* Sr₂Ag₂LiNaS₄ [Cm, No. 8]: DFT (r2SCAN) orientationally averaged effective hole mass (harmonic average) 0.611 m_e, maximum phonon frequency at Γ (simulation cell) 307.4 cm⁻¹, formation energy referenced to the Cm phases of NaLi₃Sr₂S₄ and NaAg₃Sr₂S₄ -4.715 meV per atom
* OsRuP4 [P2/m]: OFR2 orientationally averaged effective hole mass (harmonic average) 0.393 m_e
* MgTa₂O₆ (magnesium tantalate) [C2/m, No. 12]: HLE16 (remark: doubtful) orientationally averaged effective hole mass (harmonic average) 3.807 m_e
* AlSiS₃ [C2/m, No. 12]: rVV10 orientationally averaged effective hole mass (harmonic average) 0.866 m_e, G_VRH 17.41 GPa, E_VRH 43.29 GPa, maximum phonon frequency at Γ (simulation cell) 546.7 cm⁻¹, VRH Poisson's ratio 0.243
* ZnCa₄Se₅ [R-3m, No. 166]: DFT (r2SCAN) orientationally averaged effective hole mass (harmonic average) 0.474 m_e
* In₄PbP₄Se [R3m, No. 160]: DFT (r2SCAN) (remark: doubtful) orientationally averaged effective hole mass (harmonic average) 0.290 m_e
* Ba₅Se₄Te [I4/m, No. 87]: r2SCAN+rVV10 orientationally averaged effective hole mass (harmonic average) 0.504 m_e
* ZnPb₂Cd₂Se₅ [R3m, No. 160]: optB86b-vdW orientationally averaged effective hole mass (harmonic average) 0.377 m_e
* In2AlGaTeSe3 [Cm]: DFT (r2SCAN) orientationally averaged effective hole mass (harmonic average) 0.589 m_e, formation energy referenced to the Cm phases of In₂AlGaSe₄ and In₂AlGaTe₄ 9.583 meV per atom
* Hf₂N₂Se [Immm, No. 71]: TPSS orientationally averaged effective hole mass (harmonic average) 0.374 m_e
* HgMg₂SSe₂ [P3m1, No. 156]: WC orientationally averaged effective hole mass (harmonic average) 0.214 m_e
* Sr₂ZnPBi [P2₁/m, No. 11]: optB88-vdW (remark: doubtful: the gap is so narrow that the bands may be inverted) orientationally averaged effective hole mass (harmonic average) 0.067 m_e
* Sb3GaS3Se3 [R3]: DFT-PBEsol (remark: doubtful) orientationally averaged effective hole mass (harmonic average) 2.140 m_e
* Cs3RbBr8 [Cm]: r2SCAN+SOC (remark: doubtful) orientationally averaged effective hole mass (harmonic average) 1.050 m_e
* Mg3ZnSeTe3 [R3m]: DFT-PBEsol orientationally averaged effective hole mass (harmonic average) 0.342 m_e, G_VRH 14.40 GPa, E_VRH 38.71 GPa, elastic stiffness c11 64.80 GPa, elastic stiffness c12 30.85 GPa
* In2Ga2SeS3 [Pm]: DFT-PBEsol orientationally averaged effective hole mass (harmonic average) 0.550 m_e, maximum phonon frequency at Γ (simulation cell) 393.9 cm⁻¹, formation energy referenced to the P21/m phases of InGaS₂ and InGaSe₂ 6.083 meV per atom